Simulation summary

When the decomposition of surface-bound CHCHCHC to surface-bound CCHCHC and hydrogen adatom on Rh(211) is calculated with r2SCAN+rVV10//rev-vdW-DF2 (remark: the same calculation in rev-vdW-DF2 missed its lab check; the slab's lower magnetic state isn't used), the activation energy (Ea) relative to the adsorbed reactant state is 0.77 eV.
We ran HSE06 ΔSCF on r2SCAN geometries on a native oxygen interstitial in β-Ga₂O₃ (charge 0, on the O site with 3 Ga at 1.84 to 1.94 Å, atom: O with 1 O at 1.45 Å and 1 Ga at 1.91 Å, part of the defect) (remark: such values missed their lab check) and found that its O 1s BE shift referenced to the mean over O sites in the pristine host is 1.13 eV.
We ran HSE06 on r2SCAN geometries on a Zn atom (bonded to 4 O; 3.79 Å from the defect) at an O vacancy holding one H (charge -1; as H on metal; the missing O was bonded to 1 In and 2 Zn; nearest metals In at 1.7 Å, Zn at 1.8 Å, Zn at 1.9 Å, Zn at 2.5 Å and Zn at 3.2 Å) in low-density a-InGaZnO₄ model with ρ = 5.24 g·cm⁻³ (remark: such values missed their lab check; a learned potential made the glass; metals trap two of the electrons, and in HSE06 such forms are almost never as stable as charge +1) and found that its ⁶⁷Zn C_Q is -29.2 MHz.
We ran HSE06 hybrid DFT on an oxygen–zinc divacancy in wurtzite ZnO (charge +1, spin 1/2, about C1 symmetry, nucleus: Zn with 4 O at 1.93 to 1.99 Å, 1.99 Å from the atom with the most spin) and found that its ⁶⁷Zn quadrupolar coupling constant CQ is 15.3 MHz, its nuclear quadrupole coupling asymmetry η is 0.51, its Voronoi atomic spin population ρ is 0.006 electrons, its s contribution to the site's PAW-sphere spin magnetisation is -0.005 electrons, its l = 1 component of the spin population in the atom's PAW sphere is -0.006 electrons and its d-orbital spin population in the atom's PAW sphere is 0.017 electrons.
We ran r2SCAN+rVV10 on the etch step (*O)2(*SiF)SiF + F2(g) → (*O)2SiF2 + *SiF2 (F2 breaking the Si-Si dimer bond; O inserted in two of its back bonds) on Si(100)-(2×1), with one F on each dimer atom (1.18 nm² cell) and found that its length of the new Si-F bond in the product (shorter of two) is 1.56 Å and its length of the new Si-F bond in the product (longer of two) is 1.59 Å.
When the reaction Li* + F* + CH3OH(g) → Li(OCH3)* + HF(g) at a top Li atom (originally bonded to 5 F) on (100) facet of LiF (surface unit cell of 1.18 nm²) is calculated with r2SCAN+rVV10 (remark: not checked against measurements), the ΔE of ligand uptake is 1.02 eV.
We ran r2SCAN+rVV10//rev-vdW-DF2 on CH₂ on Al-terminated θ-CuAl₂(001) (remark: the same calculation in rev-vdW-DF2 missed its lab check) and found that its ΔEf [CH₄(g)/H₂(g) reference] is 0.16 eV.
When N on S's site in 2H-MoS2 (P63/mmc) is calculated with r2SCAN+rVV10 with HSE06 band edges (remark: may be too deep; only probably shallow; this method missed its lab check), the (0/1-) CTL above the VBM is 0.14 eV and the (0/1-) CTL below the CBM is 1.33 eV.
When a freestanding (010)-oriented monoclinic HfO₂ (P21/c) thin film with a thickness of 8 cation layers (bare surfaces) is calculated with r2SCAN+rVV10 (remark: not checked against measurements), the ECN of cation layer 1 from each surface, averaged over the two sides is 5.3, the ECN of cation layer 2 from each surface, averaged over the two sides is 6.5, the ECN of cation layer 3 from each surface, averaged over the two sides is 6.6 and the ECN of cation layer 4 from each surface, averaged over the two sides is 6.7.
We ran r2SCAN+rVV10//PBE0-D3(BJ) on the gas-phase reaction Ru(C6H6)(tmm) → Ru(tmm) + C6H6 (tmm: trimethylenemethane) (remark: not checked against measurements) and found that its heat of reaction, ΔH, at 298 K is 307.9 kJ/mol.
When the surface reaction CH₂NCH* → CH₂NC* + H* on the Si-terminated IrSi(011) surface (axes b < a < c) is calculated with harmonic transition-state theory on optB88-vdW//rev-vdW-DF2 (remark: the same calculation in rev-vdW-DF2 missed its lab check on barriers), the 200 °C forward rate constant, log10(k/s⁻¹) is 5.8, the 300 °C forward rate constant, log10(k/s⁻¹) is 7.1, the 400 °C forward rate constant, log10(k/s⁻¹) is 8.0 and the log10 of the reverse rate constant in s⁻¹ at 300 °C, per site at unit coverages is 6.1.
We ran HSE06 hybrid DFT on a near-interface N vacancy with incorporated H in the Si₃N₄/Si(001) stack (in the silicon, 0.1 Å away from interface 1) (remark: one site in one model; includes a wider rearrangement of the stack; not checked against measurements) and found that its binding energy (positive if bound) relative to interstitial H 4.3 Å into the amorphous Si3N4 (Fermi level at the VBM of Si) is 0.19 eV, its binding energy (positive if bound) relative to interstitial H 4.3 Å into the amorphous Si3N4 (Fermi level at mid-gap of Si) is 1.11 eV and its binding energy (positive if bound) relative to interstitial H 4.3 Å into the amorphous Si3N4 (Fermi level at the CBM of Si) is 1.35 eV.
We ran CCSD(T)//ωB97X-D3(BJ) on the gas-phase DI channel e⁻ + GeHF₃ → 2e⁻ + GeHF₂⁺ + F (remark: not checked against measurements) and found that its reaction threshold energy from thermochemistry at 0 K is 14.51 eV.
We ran r2SCAN + Boltzmann transport on tetragonal Rh2 Si2 Y1 (I4/mmm, No. 139) (remark: this method missed its lab check) and found that its phonon-limited electrical resistivity along a at 673 K is 57.3 micro-ohm cm, its ρc(673 K), phonon-limited is 27.3 micro-ohm cm and its orientationally averaged phonon-limited resistivity at 673 K is 41.9 micro-ohm cm.
When V_O near the interfaces of a Hf₀.₅Zr₀.₅O₂/SiO₂ bilayer on Si(001) (0.4 Å into the amorphous SiO2 from interface 3, the second interface of SiO2 with Hf0.5Zr0.5O2, at a site bonded to 1 Hf + 1 Si + 1 Zr) is calculated with TASK (remark: one site in one model; not converged with the cell's size; the same calculation in HSE06 missed its lab check), the spacing of the (q/q−1) and (q+1/q) charge transition levels, U_eff = ε(q/q−1) − ε(q+1/q), at q = +1 is -2.01 eV.
When an O atom (bonded to 2 In and 2 Ga; 3.37 Å from the defect) at an O vacancy holding one H (charge -1; as H on metal; the missing O was bonded to 3 Ga; nearest metals Ga at 1.6 Å, In at 1.8 Å, Ga at 2.1 Å, Ga at 3.1 Å and Ga at 3.4 Å) in amorphous ternary oxide containing indium and gallium in a mole ratio of 1 to 5 is calculated with r2SCAN meta-GGA (remark: not checked against measurements; a learned potential made the glass; metals trap two of the electrons, and in HSE06 such forms are almost never as stable as charge +1; without the cell's charged background, about 0.2 eV higher per unit of positive charge; with the core hole its sign may differ), the initial-state oxygen 1s core-electron binding energy minus its mean value in the film without defects is -0.24 eV and the initial-state ΔBE(O 1s) vs. the same atom without the defect is -0.32 eV.